We ran PBEsol on orthorhombic VZr2Hf4Sb2 (Amm2) and found that its average volume per atom is 20.7 Å³ per atom.